[r2SCAN+rVV10] Ba5Bi3 (space group P63/mcm): bulk modulus B0 = 27 GPa
[r2SCAN] Li₄TiO₄ (space group No. 63): bulk modulus B0 = 86 GPa